First-principles data

At the r2SCAN level, Rb₂HfBr₄I₂ (space group C2/m) (-2.4% uniaxial deformation along [010]) shows a longest I bond length in the first coordination shell of 2.876 Å and an average strain perpendicular to the loading direction of 0.636 %.